DFT results

GaB4As3PSb in P1, +2% (100) biaxial strain / SevenNet-l3i5+D3(BJ) (machine-learned potential) / energy difference ΔE with respect to the unstrained lattice 8.071 meV per atom / average in-plane stress (tensile positive) 4.188 GPa
Bi3Sb2Se in Immm / PBEsol / formation energy per atom -0.1 eV atom⁻¹
zircon-type LuVO4 in I41/amd / AM05 / reciprocal of the direction-averaged inverse hole effective mass 5.491 m_0
Al2NbZr3C2 in P-3m1, P-3m1 ordering, 0% unlike pairs / r2SCAN / average DOS within approximately ±0.4 eV of the Fermi level 0.371 states/eV per atom / energy per atom referenced to the P3m1 atomic arrangement 10.35 meV per atom
Rh3Te2 in R32 / PET-OMat-S (machine-learned potential) / VRH shear modulus G 27.70 GPa / E_Hill 76.40 GPa / elastic constant C11 167.8 GPa / elastic constant C12 122.9 GPa / elastic constant C13 65.15 GPa / elastic constant C33 134.9 GPa
AlCuTi2 in P2_1/m, +1.2% [100] uniaxial strain / PET-MAD-S 1.6 (machine-learned potential) / volume 15 Å^3/atom
Cr3TaS8 in R-3m, parallel spins / mBEEF / magnetization M 0.6 μB per atom
AgScSe2 in P-3m1, ε_biax = +2.25% in the (10-10) plane, all other strains zero / PET-OMat-S (machine-learned potential) / energy difference ΔE with respect to the unstrained lattice 8.968 meV per atom / average in-plane stress (tensile positive) 2.745 GPa
C32H22Br2O2 in P-1, under an applied pressure of 2 GPa / r2SCAN+D3(BJ) / crystallographic density Dx 1.903 g/cc / mean distance to the closest neighbouring atom 1.178 Å / shortest O–neighbor distance in the first coordination shell 1.207 Å / maximum distance from O to its first-shell neighbors 1.207 Å / volume change -11.36 %
KTlI2 in R-3m, at 4 GPa / r2SCAN / volume 37 Å^3/atom
Al6NP4As in P3m1, under an applied pressure of 2 GPa / HSE06 / volume change -2.003 %
ScCd2LiTe4 in I-42m / HSE06 (remark: doubtful) / reciprocal of the direction-averaged inverse hole effective mass 0.756 m_0